When CrCl2 (orthorhombic, Pnnm) is measured, the formation enthalpy is -94.5 kcal/mol, or -1.37 eV/atom (298 K).
Task: estimate the r²SCAN+rVV10 result for orthorhombic chromous chloride (CrCl2) (#71).
Answer: energy of formation -1.39 eV/atom